First-principles data

* zinc-blende BP (F-43m), In on B's site, neutral, 1e20 defects/cm³: PBEsol (partly with r2SCAN force constants) + T-matrix and Boltzmann transport (remark: the same calculation in r2SCAN missed its lab check; from a small supercell, whose images affect the defect strongly) thermal conductivity (lattice part, 200 K) 196 W/mK, thermal conductivity (lattice part, 400 K) 111 W/mK, thermal conductivity (lattice part, 600 K) 83.6 W/mK
* wurtzite GaN (P63mc), Ge on N's site, charge 0, spin 1/2, about C1 symmetry, nucleus: N with 4 Ga at 1.93 to 1.97 Å, 3.27 Å from the atom with the most spin: r2SCAN on HSE06 geometries (remark: in a test radical the isotropic part was over 25% off the all-electron value) ¹⁴N isotropic hyperfine coupling constant 13.8 MHz, b(¹⁴N) in A∥ = a + 2b 3.86 MHz
* Ga$_{2}$O$_{3}$ (amorphous), Ga atom (bonded to 4 O; 3.76 Å from the defect) at an O vacancy (charge 0; the missing O was bonded to 3 Ga; nearest metals Ga at 1.5 Å, Ga at 1.6 Å, Ga at 2.2 Å, Ga at 3.4 Å and Ga at 3.5 Å): r2SCAN (remark: not checked against measurements; a learned potential made the glass; with the core hole its sign may differ) initial-state Ga 1s core-level binding energy shift relative to the Ga average in the defect-free film 0.41 eV, Ga 1s binding energy shift in the initial-state approximation, relative to the same atom without the defect -0.17 eV
* the gas-phase dissociation AlH2(OSiH3) → AlH2 + SiH3O: B2GP-PLYP-D3(BJ)//ωB97X-D3(BJ) (remark: not checked against measurements) D_0 5.89 eV
* O⁻ + NiF⁺ ion-pair channel of gas-phase NiOF under electron impact: ωB97M-V//ωB97X-D3(BJ) (remark: not checked against measurements; unsure, as CCSD(T) disagrees) reaction threshold energy from thermochemistry at 0 K 11.42 eV
* OH-covered monoclinic HfO$_{2}$($\bar{1}$11) (2.3 terminal OH nm⁻², 2.3 bridging OH nm⁻²), band of the Hf-O stretch of OH bonded to Hf (mixed with the torsion of OH bonded to Hf; 2 modes per cell) at the reacting site before the step O-H* + HfI4 → O-HfI3* + HI, in-plane cell area of 1.3 nm²: PBEsol (remark: not checked against measurements; less sure, as it couples to atoms that were held) IR band intensity per simulation cell (electric field along the surface normal) 49 km/mol
* the first intermediate in the aqueous cleavage of the Sc-O bond of Sc(OH)F(H2O)-OSc(OH)2(H2O) (a cluster model of Sc2O3) by HCl, 3 further explicit waters, etchant at 1 mol/L, its parts already together, a path on which the metal first binds the new group; at this point: with the bond whole and a new group other than water on the metal: ωB97M-V/SMD//B3LYP-D4 Wiberg index of the scissile Sc–O bond to the leaving group 0.43, net atomic charge of the scandium centre from intrinsic atomic orbitals 1.28 e, IAO charge q(O) of the leaving atom -0.84 e, Wiberg bond order of the new Sc–Cl bond 0.64
* low-density a-InGaZnO$_{4}$ (ρ = 5.24 g/cm³), Ga atom (neighbours O at 1.84, 1.85 and 1.95 Å; H at 1.57 Å; nearest metal Ga at 3.10 Å; 1.57 Å from the defect) at an O vacancy holding one H (charge +1; as H on metal; the missing O was bonded to 2 Ga and 1 Zn; nearest metals Ga at 1.9 Å, Zn at 2.7 Å, Ga at 3.1 Å, Zn at 3.2 Å and Ga at 3.3 Å): LAK ΔSCF on r2SCAN geometries (remark: not checked against measurements; a learned potential made the glass; without the cell's charged background, about 0.2 eV higher per unit of positive charge) core-electron binding energy shift ΔCEBE of Ga 2p from the Ga mean in the defect-free film -0.32 eV